First-principles data

Within transition-state theory on optB88-vdW//r2SCAN+rVV10, tricarbonyl(2,3-dimethylbutadiene)ruthenium adsorbed on pristine W(110) (cell footprint 1.13 nm²) (remark: not checked against measurements) is found to have an Arrhenius activation energy of molecular desorption at 250 °C of 4.76 eV, a log10 of the rate coefficient for molecular desorption in s⁻¹ at 150 °C of -35.0, a log10 of the rate coefficient for molecular desorption in s⁻¹ at 250 °C of -24.1, a log10 of the rate coefficient for molecular desorption in s⁻¹ at 350 °C of -16.8 and a log10 of the rate coefficient for molecular desorption in s⁻¹ at 450 °C of -11.5.
The reaction O-H* + MoF6 → O-MoF5* + HF at a full inhibitor layer of butylphosphonic acid (bound by BuPO3H2 + OH* → PC4H10O3* + H2O; 5.4 per nm²), less one molecule per cell, on a-Al$_2$O$_3$ with an OH site density of 7.2 sites/nm² (cell footprint 1.11 nm²) was studied in r2SCAN+rVV10 (remark: one patch of a glass that a learned potential made; the reference layer relaxed to a lower form; the slab has a lower form), where its q$_B$(reacting O, TS) from Bader charge analysis equals -1.21 e, its q$_B$(reacting H, TS) from Bader charge analysis equals 0.68 e, its q$_B$(reacting Mo, TS) from Bader charge analysis equals 3.11 e and its q$_B$(reacting F, TS) from Bader charge analysis equals -0.72 e.
the PH(SH)⁺ + H dissociation pathway of isolated PH$_2$(SH)⁺ was studied in ωB97M-V//ωB97X-D3(BJ) (remark: not checked against measurements), where its dissociation energy at 0 K equals 2.17 eV.
AlMe3 adsorbed on α-quartz SiO2(0001) with 9.7 F per nm² (molecular adsorption, coverage 0.70 nm⁻²) was studied in ωB97M-V//r2SCAN+rVV10 (remark: not checked against measurements; at best metastable, as a reacted form is lower in r2SCAN+rVV10), where its adsorption energy relative to ½ Al2Me6 equals 0.03 eV.
the reaction Ti(N(CH3)2)2Cl2* → Ti(N(CH3)2)2Cl* + Cl* on Al-terminated γ-TiAl(110) was studied in RPBE//rev-vdW-DF2, where its reaction barrier measured from the adsorbed reactant equals 0.47 eV and its E$_a$,app (from the gas-phase reactant) equals 0.04 eV.
L12 LaSn3 (space group Pm-3m) ((110) top surface, current along [001], single crystal with fully diffuse surfaces) was studied in r2SCAN + a Boltzmann size-effect model (remark: not checked against measurements; its bulk resistivity comes from a calculation that missed its lab check; the lattice has imaginary phonons at 295 K in one or more functionals), where its resistivity at 295 K for a film thickness of 5 nm equals 37.0 uOhm cm, its resistivity at 295 K for a film thickness of 10 nm equals 31.7 uOhm cm and its resistivity at 295 K for a film thickness of 20 nm equals 29.1 uOhm cm.
Within r2SCAN with HSE06 band edges, Mg at an interstitial site in zinc-blende cadmium sulfide (chemical potentials referenced to the elemental phases) (remark: a lower state may be missing; not checked against measurements) is found to have a defect formation energy with E$_F$ halfway between the VBM and CBM of -1.50 eV and a q minimizing the formation energy E$_f$(q) at E$_F$ = E$_g$/2 above the VBM of 2 e.
Within LAK on r2SCAN geometries, a Ga atom (bonded to 4 O; 3.56 Å from the defect) at an O vacancy holding one H (charge -1; as H on metal; the missing O was bonded to 3 In and 1 Ga; nearest metals In at 2.1 Å, In at 2.3 Å, Ga at 2.4 Å, In at 2.6 Å and Ga at 3.7 Å) in amorphous InGaZnO4 (remark: such values missed their lab check; a learned potential made the glass; metals trap two of the electrons, and in HSE06 such forms are almost never as stable as charge +1) is found to have a ⁷¹Ga quadrupolar coupling constant C_Q of 11.7 MHz.